GaAs, -3% uniaxial strain along [001] by GFN1-xTB (tight binding) -> strain energy 3.567 meV/atom, uniaxial stress (tension positive) -1.524 GPa
TiGe$_{3}$O$_{8}$ [C2/m], +2% biaxial strain in the (010) plane by DFT-PBEsol -> hole effective mass (harmonic mean over directions) 1.554 mₑ, strain energy 7.769 meV/atom, average in-plane normal stress (+ tensile, − compressive) 6.571 GPa